Computed values

## gas-phase reaction Co(Me-amd)2 → Co + CH3NC(CH3)N(CH3)N(CH3)C(CH3)NCH3, Me-amd: N,N'-dimethylacetamidinate
ωB97M(2)//PBE0-D3(BJ) results
remark: not checked against measurements; a ground state's spin is unsure
molar reaction enthalpy at 298 K: 444.2 kJ/mol

## the gas-phase oxidative addition Ni(PF3)3 + H2 → NiH2(PF3)3
PW6B95-D3(BJ)//ωB97X-D3(BJ) results
remark: the same calculation in ωB97M-V missed its lab check on transition metals' reaction enthalpies; a species has a lower, rearranged form
ΔH of reaction at 298 K: 17.3 kJ/mol

## gas-phase reaction SiH2F2 → SiHF + HF
ωB97M(2)//PBE0-D3(BJ) results
remark: not checked against measurements
molar reaction enthalpy at 298 K: 338.2 kJ/mol

## gas-phase reaction Ru(cyclo[CHCHCHCHN])(EtCp) + Si(OH)(NH2)3 → Ru(cyclo[CHCHCHCHN])(OSi(NH2)3) + EtCpH, second reactant: a molecular model of a silanol on nitride; surface modeled: silicon nitride; EtCpH: 1-ethylcyclopentadiene
r2SCAN-D4//ωB97X-D3(BJ) results
remark: not checked against measurements; the new group bends back onto the metal, which a surface may not allow
ΔH of reaction at 298 K: 188.6 kJ/mol

## gas-phase reaction Mg(OtBu)2 + NH3 → Mg(NH2)(OtBu) + tBuOH
ωB97M-V//PBE0-D3(BJ) results
remark: not checked against measurements
enthalpy change of the reaction at 298 K: 57.4 kJ/mol
reaction Gibbs energy, Δ_rG, at T = 298 K and p = 1 bar: 50 kJ/mol
reaction Gibbs energy, Δ_rG, at T = 500 K and p = 1 bar: 42 kJ/mol
reaction Gibbs energy, Δ_rG, at T = 700 K and p = 1 bar: 34 kJ/mol

## the gas-phase reaction Si(nPr)(OMe)3 → SiH(nPr)(OMe)2 + HCHO
ωB97M(2)//PBE0-D3(BJ) results
remark: not checked against measurements
enthalpy change of the reaction at 298 K: 202.4 kJ/mol

## gas-phase reaction AsH2(NEtMe) → AsH3 + MeN=CHMe
CCSD(T)//PBE0-D3(BJ) results
remark: not checked against measurements
enthalpy change of the reaction at 298 K: 38.7 kJ/mol

## gas-phase reaction AlH(CH3)F → AlH(CH3) + F
r2SCAN+rVV10//PBE0-D3(BJ) results
remark: not checked against measurements
molar reaction enthalpy at 298 K: 658.8 kJ/mol

## gas-phase ligand exchange Ru(C2H5)Cp(CO)2 + Si2H6 → RuHCp(CO)2 + CH3CH2SiH2SiH3
r2SCAN-D4//ωB97X-D3(BJ) results
remark: not checked against measurements
ΔH of reaction at 298 K: -59.1 kJ/mol

## the gas-phase reaction Ir(thd)(C2H4)2 + H2 → IrH(C2H4)2 + Hthd, thd: 2,2,6,6-tetramethyl-3,5-heptanedionato
PBE0-D3(BJ) results
remark: not checked against measurements
enthalpy change of the reaction at 298 K: 125.8 kJ/mol
ΔS_rxn at 298 K and 1 bar: 100 J/(mol K)

## gas-phase reaction CH3CH2CCH → CH2CCH + CH3
PBE0-D3(BJ) results
molar reaction enthalpy at 298 K: 314.9 kJ/mol
ΔS_rxn (298 K, 1 bar): 160 J/(mol K)

## gas-phase reaction HN(CH3)2 + Si(OCH3)(OSiH3)3 → Si(OH)(OSiH3)3 + N(CH3)3, second reactant: a molecular model of a methoxy group; surface modeled: silica
PBE0-D3(BJ)//ωB97X-D3(BJ) results
remark: not checked against measurements
ΔH of reaction at 298 K: -38.9 kJ/mol

## gas-phase reaction InMe2Cl + H2O → InMeCl(OH) + CH4
CCSD(T)//PBE0-D3(BJ) results
remark: not checked against measurements
enthalpy change of the reaction at 298 K: -49.4 kJ/mol

## gas-phase reaction InMe2(dmp) + HF → InMe2F + NMe2Pr, dmp: 3-dimethylaminopropyl
r2SCAN-D4//PBE0-D3(BJ) results
remark: not checked against measurements
enthalpy change of the reaction at 298 K: -59.1 kJ/mol

## gas-phase reaction ReO3Me + NH3 → ReO3(NH2) + CH4
ωB97M(2)//PBE0-D3(BJ) results
remark: not checked against measurements
enthalpy change of the reaction at 298 K: -38.3 kJ/mol

## gas-phase reaction Ni(iPr-dad)2 → Ni(CH3CH(CH3)NCHCHNCHCH3)(iPr-dad) + CH3, iPr-dad: 1,4-diisopropyl-1,4-diazabutadiene
ωB97M(2)//PBE0-D3(BJ) results
remark: not checked against measurements; a ground state's spin is unsure
molar reaction enthalpy at 298 K: 226.4 kJ/mol

## vapor-phase conversion of Ni(CO)₃ into NiH(CH₃O)(CO)₃ via CH₃OH oxidative addition
CCSD(T)//ωB97X-D3(BJ) results
remark: the same calculation in ωB97M-V missed its lab check on transition metals' reaction enthalpies; a large T1 diagnostic; the path may end in a higher isomer of the product
ΔH of reaction at 298 K: 104.1 kJ/mol

## gas-phase ligand-exchange reaction TaCl₅ + AlH(CH₃)₂ → TaHCl₄ + Al(CH₃)₂Cl
CCSD(T)//ωB97X-D3(BJ) results
remark: not checked against measurements
ΔH of reaction at 298 K: -52.7 kJ/mol

## gas-phase reaction TaCl4(NiPr2) → TaCl4(NHiPr) + propene
PBE0-D3(BJ) results
remark: not checked against measurements
enthalpy change of the reaction at 298 K: 77.6 kJ/mol
ΔS_rxn at 298 K and 1 bar: 196 J/(mol K)

## the gas-phase reaction PH2Br → PH + HBr
CCSD(T)//PBE0-D3(BJ) results
remark: not checked against measurements
enthalpy change of the reaction at 298 K: 218.6 kJ/mol

## gas-phase reaction TiCp2Cl2 + SiH4 → TiCp2HCl + SiH3Cl
ωB97M-V//PBE0-D3(BJ) results
remark: not checked against measurements
enthalpy change of the reaction at 298 K: 22.1 kJ/mol
reaction Gibbs energy, Δ_rG, at T = 298 K and p = 1 bar: 15 kJ/mol
reaction Gibbs energy, Δ_rG, at T = 500 K and p = 1 bar: 10 kJ/mol
reaction Gibbs energy, Δ_rG, at T = 700 K and p = 1 bar: 5 kJ/mol

## gas-phase reaction SiCl3OCH3 → SiHCl3 + HCHO
r2SCAN+rVV10//PBE0-D3(BJ) results
molar reaction enthalpy at 298 K: 208.9 kJ/mol

## gas-phase reaction PH2F → PH + HF
ωB97M-V//PBE0-D3(BJ) results
remark: not checked against measurements
enthalpy change of the reaction at 298 K: 231.7 kJ/mol
reaction Gibbs energy, Δ_rG, at T = 298 K and p = 1 bar: 194 kJ/mol
reaction Gibbs energy, Δ_rG, at T = 500 K and p = 1 bar: 168 kJ/mol
reaction Gibbs energy, Δ_rG, at T = 700 K and p = 1 bar: 141 kJ/mol

## the gas-phase reaction Ti(C6H6)2 → Ti(C6H6) + C6H6
ωB97M(2)//PBE0-D3(BJ) results
remark: not checked against measurements; far from the other functionals; a ground state's spin is unsure
molar reaction enthalpy at 298 K: 351.3 kJ/mol

## gas-phase reaction Te(tBu)2 + H2O → Te(tBu)(OH) + isobutane
ωB97M-V//PBE0-D3(BJ) results
remark: not checked against measurements
enthalpy change of the reaction at 298 K: 13.2 kJ/mol
reaction Gibbs energy, Δ_rG, at T = 298 K and p = 1 bar: 3 kJ/mol
reaction Gibbs energy, Δ_rG, at T = 500 K and p = 1 bar: -5 kJ/mol
reaction Gibbs energy, Δ_rG, at T = 700 K and p = 1 bar: -12 kJ/mol

## protonolysis reaction RhCl(CO)₂(g) + CH₃OH(g) → Rh(CH₃O)(CO)₂(g) + HCl(g)
PBE0-D3(BJ)//ωB97X-D3(BJ) results
remark: the same calculation in ωB97M-V missed its lab check on transition metals' reaction enthalpies
ΔH of reaction at 298 K: 78.5 kJ/mol

## gas-phase reaction Ru(EtCp)(dmpd) + NH3 → Ru(EtCp)(NH2) + Hdmpd, dmpd: 2,4-dimethylpentadienyl
r2SCAN-D4//PBE0-D3(BJ) results
remark: not checked against measurements
enthalpy change of the reaction at 298 K: 211.1 kJ/mol

## protonolysis reaction NbCl₅(g) + CH₃OH(g) → Nb(CH₃O)Cl₄(g) + HCl(g)
r2SCAN-D4//ωB97X-D3(BJ) results
remark: the same calculation in ωB97M-V missed its lab check on transition metals' reaction enthalpies
ΔH of reaction at 298 K: -38.7 kJ/mol

## addition channel of the gas-phase WO₂Cl₂ + SiH₄ reaction leading to WO(SiH₃)(OH)Cl₂
PBE0-D3(BJ)//ωB97X-D3(BJ) results
remark: not checked against measurements
ΔH of reaction at 298 K: 31.0 kJ/mol

## gas-phase reaction SiH3(OSiH3) → SiH2 + SiH3(OH)
r2SCAN-D4//PBE0-D3(BJ) results
remark: not checked against measurements
enthalpy change of the reaction at 298 K: 344.3 kJ/mol

## SiCl₃ + HCl abstraction channel of the gas-phase Cl + SiHCl₃ reaction
r2SCAN-D4//ωB97X-D3(BJ) results
ΔH of reaction at 298 K: -63.2 kJ/mol

## gas-phase reaction Ge(OMe)4 + H2O → Ge(OH)(OMe)3 + MeOH
ωB97M(2)//PBE0-D3(BJ) results
remark: not checked against measurements
enthalpy change of the reaction at 298 K: 2.6 kJ/mol